1. SnSiGe8C2 [Cm]: r²SCAN+rVV10 density of electronic states g(E) within roughly 0.4 eV on either side of the Fermi level 0.078 states/eV per atom
2. Ti7NiSi8 (titanium nickel silicide) [Pm, monoclinic], biaxial ε∥ = -0.75%, (001) plane: PBEsol density of electronic states g(E) within roughly 0.4 eV on either side of the Fermi level 0.558 states/eV per atom, E_strain 1.620 meV per atom, average in-plane normal stress (+ tensile, − compressive) -2.078 GPa
3. ordered Co2Si0.25Ge0.75 [Imm2, orthorhombic], at p = 16 GPa: PBEsol density of electronic states g(E) within roughly 0.4 eV on either side of the Fermi level 1.051 states/eV per atom
4. W3MoTe8 [Pm]: PBE+D3(BJ) density of electronic states g(E) within roughly 0.4 eV on either side of the Fermi level 0.316 states/eV per atom